Calculated properties

rhombohedral Ga₂Al₂P₃Sb (R3m), Te_Sb, 1 in 4; PBE+D3(BJ) (remark: doubtful: it includes the strain energy of another functional's geometry); energy of substitution -0.05 eV
wurtzite LiF (P63mc), H substituting for F, 1 in 18; PW91 (remark: doubtful: it includes the strain energy of another functional's geometry); energy of substitution 5.30 eV
monoclinic In₅Al₂P₇ (Cm), Hg_Al (site 1 of 2), 1 in 6; PW91 (remark: doubtful: it includes the strain energy of another functional's geometry); energy of substitution 1.79 eV
trigonal SnGeSi (P3m1), Al_Ge (next to 3 Ge and 1 Sn), 1 in 8; LDA (remark: doubtful: it includes the strain energy of another functional's geometry); energy of substitution 0.16 eV
monoclinic SrMn₂O₄ (C2/c), Ni_Mn (site 1 of 2), 1 in 8; PBE; energy of substitution 2.30 eV
cubic gallium antimonide, Pb_Ga, 1 in 16; PET-OMat-S (machine-learned potential); energy of substitution 0.96 eV
rhombohedral ordered AlAs₀.₅Sb₀.₅ (R3m), Sn_Al (next to 3 As and 1 Sb), 1 in 14; PBEsol+D3 (remark: doubtful: it includes the strain energy of another functional's geometry); energy of substitution 0.93 eV
NaCl-type lanthanum antimonide, Ba_La, 1 in 16; PBEsol; energy of substitution 1.21 eV